Calculated properties

two-atom system of uncharged Lu and Tl in free space, lowest electronic state found, classical scattering, repulsive part of the potential, vs. center-of-mass energy by scalar-relativistic r²SCAN (remark: not checked against measurements) → momentum-transfer cross section at 100 eV 5.78 Å², momentum-transfer cross section at 300 eV 3.75 Å², momentum-transfer cross section at 1000 eV 2.22 Å², momentum-transfer cross section at 3000 eV 1.30 Å²
two-atom system of uncharged Cu and Zr in free space, lowest electronic state found, classical scattering, repulsive part of the potential, vs. center-of-mass energy by scalar-relativistic LDA (remark: not checked against measurements) → momentum-transfer cross section at 100 eV 3.80 Å², momentum-transfer cross section at 300 eV 2.41 Å², momentum-transfer cross section at 1000 eV 1.37 Å², momentum-transfer cross section at 3000 eV 0.732 Å²
an isolated pair of neutral Li and V atoms, lowest electronic state found, classical scattering by the repulsive part of the potential, by centre-of-mass energy by scalar-relativistic ωB97M-V (remark: not checked against measurements) → momentum-transfer cross section at 100 eV 1.54 Å², momentum-transfer cross section at 300 eV 0.741 Å², momentum-transfer cross section at 1000 eV 0.295 Å², momentum-transfer cross section at 3000 eV 0.106 Å²
two-atom system of uncharged Cr and Pd in free space, lowest electronic state found, classical scattering, repulsive part of the potential, vs. center-of-mass energy by scalar-relativistic PBE0 (remark: not checked against measurements) → momentum-transfer cross section at 100 eV 3.83 Å², momentum-transfer cross section at 300 eV 2.43 Å², momentum-transfer cross section at 1000 eV 1.37 Å², momentum-transfer cross section at 3000 eV 0.724 Å²
two-atom system of uncharged Sn and Hf in free space, lowest electronic state found, classical scattering, repulsive part of the potential, vs. center-of-mass energy by scalar-relativistic LDA (remark: not checked against measurements) → momentum-transfer cross section at 100 eV 5.47 Å², momentum-transfer cross section at 300 eV 3.52 Å², momentum-transfer cross section at 1000 eV 2.02 Å², momentum-transfer cross section at 3000 eV 1.14 Å²
two-atom system of uncharged Co and Ta in free space, lowest electronic state found, classical scattering, repulsive part of the potential, vs. center-of-mass energy by scalar-relativistic CCSD(T) (remark: not checked against measurements; less sure, as one determinant describes the pair poorly) → momentum-transfer cross section at 100 eV 3.85 Å², momentum-transfer cross section at 300 eV 2.58 Å²
an isolated pair of neutral Br and Nb atoms, lowest electronic state found, classical scattering by the repulsive part of the potential, by centre-of-mass energy by scalar-relativistic LDA (remark: not checked against measurements) → momentum-transfer cross section at 100 eV 4.70 Å², momentum-transfer cross section at 300 eV 2.93 Å², momentum-transfer cross section at 1000 eV 1.54 Å², momentum-transfer cross section at 3000 eV 0.819 Å²
two-atom system of uncharged In and Xe in free space, lowest electronic state found, classical scattering, repulsive part of the potential, vs. center-of-mass energy by scalar-relativistic PBE0 (remark: not checked against measurements) → momentum-transfer cross section at 100 eV 5.88 Å², momentum-transfer cross section at 300 eV 3.71 Å², momentum-transfer cross section at 1000 eV 2.11 Å², momentum-transfer cross section at 3000 eV 1.13 Å²
two-atom system of uncharged Zn and Ta in free space, lowest electronic state found, classical scattering, repulsive part of the potential, vs. center-of-mass energy by scalar-relativistic ωB97M-V (remark: not checked against measurements) → momentum-transfer cross section at 100 eV 4.36 Å², momentum-transfer cross section at 300 eV 2.78 Å², momentum-transfer cross section at 1000 eV 1.60 Å², momentum-transfer cross section at 3000 eV 0.903 Å²
two-atom system of uncharged Ne and Zr in free space, lowest electronic state found, classical scattering, repulsive part of the potential, vs. center-of-mass energy by scalar-relativistic PBE0 (remark: not checked against measurements) → momentum-transfer cross section at 100 eV 3.08 Å², momentum-transfer cross section at 300 eV 1.77 Å², momentum-transfer cross section at 1000 eV 0.895 Å², momentum-transfer cross section at 3000 eV 0.407 Å²
two-atom system of uncharged Br and Re in free space, lowest electronic state found, classical scattering, repulsive part of the potential, vs. center-of-mass energy by scalar-relativistic r²SCAN (remark: not checked against measurements) → momentum-transfer cross section at 100 eV 4.88 Å², momentum-transfer cross section at 300 eV 3.16 Å², momentum-transfer cross section at 1000 eV 1.78 Å², momentum-transfer cross section at 3000 eV 0.989 Å²
an isolated pair of neutral Sn and Ta atoms, lowest electronic state found, classical scattering by the repulsive part of the potential, by centre-of-mass energy by scalar-relativistic CCSD(T) (remark: not checked against measurements; a point of its curve is missing; less sure, as one determinant describes the pair poorly) → momentum-transfer cross section at 100 eV 5.56 Å²